Crystal	Space group	System	Functional	Remark	Result
Ti4Pt3NiGe4	#160	Pd incorporated on the Ni sublattice (PdNi), 1 in 4	r2SCAN+rVV10	-	substitution energy 0.04 eV
(11-20) TlAsTe2 surface	#160	4.2 Å film	optB88-vdW	-	electron affinity 3.76 eV
VRu2Ga	#131	-	optB88-vdW	-	calculated band gap 0.00 eV
NbWSi2C4	P3m1	-	PBEsol	-	bulk modulus 222 GPa
Ti2CuAl3	#156	-	r²SCAN	-	enthalpy of formation -0.16 eV/atom
Pt2Se3Te	#10	Bi incorporated on the Te sublattice (BiTe), 1 in 4	r2SCAN+rVV10	-	substitution energy 0.22 eV
(100) Mn3Ga2Al surface	#65	5.7 Å film	r²SCAN	-	E_vac − EF 4.43 eV
CrPO5	#85	two-dimensional structure, 1 layer	r2SCAN+rVV10	-	electron affinity 5.65 eV
KBa3Ru2O9	#164	C incorporated on the O sublattice (CO) (5-fold site), 1 in 18	PBEsol	not the ground state	density of states N(E) averaged over approximately EF ± 0.4 eV 0.400 states/eV per atom; spin polarization ratio near the Fermi energy 39.98 %; total spin moment per cell 6.085 μ_B; largest on-site spin moment 1.170 μ_B
TiPdNiAl	F-43m	(110) surface, 12.8 Å film	r²SCAN	-	E_vac − EF 4.35 eV
(101) MgLa2Co2 surface	#127	8.7 Å film	PET-OMat-S (machine-learned potential)	-	surface energy σ 0.62 J/m2
PdNiF6	#148	-	HSE06	-	largest on-site spin moment 1.771 μ_B
Ca5Al4	C2/m	neutral Al vacancy (next to 1 Al), 36-atom cell	PBEsol	-	density of states N(E) averaged over approximately EF ± 0.4 eV 0.745 states/eV per atom
(110) PtAg2Cu3 surface	#47	6.6 Å film	HSE06	-	calculated band gap 0.00 eV
Zr8Zn7Cu	#227	far pair	HSE06	-	density of states N(E) averaged over approximately EF ± 0.4 eV 0.460 states/eV per atom
(10-10) TiCu2 surface	#194	12.5 Å film	r²SCAN	-	E_vac − EF 3.91 eV
Cd4Hg4TeS7	#1	-	PET-OMat-S (machine-learned potential)	-	transverse wave speed cT in a polycrystalline solid 1.601 km/s; Debye temperature (elastic) 177.2 K
Hf4ZrS4Se6	Cm	sheet, 1 layer	mTASK	-	calculated min. direct gap 1.649 eV
GeSi11C2	Cm	B substituting for C (site 1 of 2), 1 in 6	HSE06	-	density of states N(E) averaged over approximately EF ± 0.4 eV 0.072 states/eV per atom
SrPdAuAsBi	P4/nmm	-	HSE06	-	cell volume per atom 24.0 Å3/atom
CaInCl3	Cmcm	Hg substituting for In, 1 in 6	LDA	-	total spin moment per cell 1 μ_B; largest on-site spin moment 0.617 μ_B
(10-10) PdNiCu2 surface	#166	6.0 Å film	PBEsol	-	nearest-neighbor distance averaged over all atoms 2.447 Å; height difference between the highest and lowest nuclei in the film 5.309 Å; minimum interatomic distance 2.352 Å
MgZn2Sn5O8	#25	-	r2SCAN+rVV10	-	theoretical density 5.530 g/cc; nearest-neighbor distance averaged over all atoms 2.058 Å; cell parameter a 5.444 Å; unit-cell edge length b 5.446 Å; c 8.877 Å; mean bond length at the Mg site for 4-fold coordination 1.981 Å
Ca3Cu2Ni2As4	#164	-	HSE12s	-	density of states N(E) averaged over approximately EF ± 0.4 eV 0.298 states/eV per atom